Calculated properties

[SevenNet-l3i5 (machine-learned potential)] NbSnPb2O6 (P4/mmm, tetragonal): elastic stiffness coefficient c44 = 45.89 GPa
[SCAN] cubic PTO (Pm-3m, cubic), optimization started from an orthorhombic Pmmm cell (remark: doubtful: it includes the strain energy of another functional's geometry): energy per atom referenced to the I4/m structure = 15.91 meV/atom